Ba2Si (100) surface (Pnma), terminated by Ba over Ba, from the bulk band edges
functional: r2SCAN
electron affinity: 1.70 eV